First-principles data

According to DFT-PBEsol, the band of the Si-O stretch of OH bonded to Si (mixed with the bend of OH bonded to Si; motion of the slab's own bonds; 5 modes per cell) at the reacting site before the step O-H* + Ir(EtCp)(cod) → O-Ir(cod)* + EtCpH (cod = 1,5-cyclooctadiene) on SiO2(101) (α-cristobalite, 4.9 single silanols/nm²) (1.6 nm² supercell) (remark: such values missed their lab check in r2SCAN+rVV10) has a harmonic wavenumber (intensity-weighted mean) of 905 cm-1.